Calculated properties

N12 P6 S1 Zn4 (I$\bar{4}$3m), p-type transport by HSE06 + SOC => Seebeck coefficient at 300 K (doping 1e+18 per cm³) 744 μV/K, Seebeck coefficient at 300 K (doping 1e+19 per cm³) 546 μV/K, Seebeck coefficient at 300 K (doping 1e+20 per cm³) 348 μV/K, Seebeck coefficient at 300 K (doping 1e+21 per cm³) 154 μV/K
Ca1 O5 Sn2 (Cmcm), p-type transport by HSE06 + SOC => Seebeck coefficient at 300 K (doping 1e+18 per cm³) 722 μV/K, Seebeck coefficient at 300 K (doping 1e+19 per cm³) 523 μV/K, Seebeck coefficient at 300 K (doping 1e+20 per cm³) 326 μV/K, Seebeck coefficient at 300 K (doping 1e+21 per cm³) 141 μV/K
MgZnS2 (Pmc21), holes by r²SCAN + SOC => Seebeck coefficient at 300 K (doping 1e+18 per cm³) 622 μV/K, Seebeck coefficient at 300 K (doping 1e+19 per cm³) 425 μV/K, Seebeck coefficient at 300 K (doping 1e+20 per cm³) 238 μV/K, Seebeck coefficient at 300 K (doping 1e+21 per cm³) 94 μV/K
Zn3BeTe4 (I-42m), holes by r²SCAN + SOC => Seebeck coefficient at 300 K (doping 1e+18 per cm³) 450 μV/K, Seebeck coefficient at 300 K (doping 1e+19 per cm³) 259 μV/K, Seebeck coefficient at 300 K (doping 1e+20 per cm³) 99 μV/K, Seebeck coefficient at 300 K (doping 1e+21 per cm³) 29 μV/K
Sr2MgWO6 (I4/m), electrons by r²SCAN + SOC => Seebeck coefficient at 300 K (doping 1e+18 per cm³) -683 μV/K, Seebeck coefficient at 300 K (doping 1e+19 per cm³) -485 μV/K, Seebeck coefficient at 300 K (doping 1e+20 per cm³) -292 μV/K, Seebeck coefficient at 300 K (doping 1e+21 per cm³) -124 μV/K
Br5 Cs1 Sn2 (I4/mcm), electrons as charge carriers by r²SCAN + SOC => Seebeck coefficient at 300 K (doping 1e+18 per cm³) -484 μV/K, Seebeck coefficient at 300 K (doping 1e+19 per cm³) -286 μV/K, Seebeck coefficient at 300 K (doping 1e+20 per cm³) -98 μV/K, Seebeck coefficient at 300 K (doping 1e+21 per cm³) -53 μV/K
As1 Bi1 Se3 (P2$_1$/m), p-type transport by r²SCAN + SOC (remark: The undoped crystal's own electrons and holes change the coefficient by 10 μV/K or more up to 10¹⁹ per cm³ at 600 K and up to 10²⁰ at 900 K, and the second set's often at heavier doping and lower temperature too. Those values hang on the gap, and on giving electrons and holes the same relaxation time. r2SCAN usually makes a gap too narrow. HSE06 gives these bands a gap of 0.67 eV) => Seebeck coefficient at 300 K (doping 1e+18 per cm³) 537 μV/K, Seebeck coefficient at 300 K (doping 1e+19 per cm³) 341 μV/K, Seebeck coefficient at 300 K (doping 1e+20 per cm³) 160 μV/K, Seebeck coefficient at 300 K (doping 1e+21 per cm³) 49 μV/K
S5 Sn1 Sr4 (I4), electrons as charge carriers by r²SCAN + SOC => Seebeck coefficient at 300 K (doping 1e+18 per cm³) -498 μV/K, Seebeck coefficient at 300 K (doping 1e+19 per cm³) -304 μV/K, Seebeck coefficient at 300 K (doping 1e+20 per cm³) -134 μV/K, Seebeck coefficient at 300 K (doping 1e+21 per cm³) -66 μV/K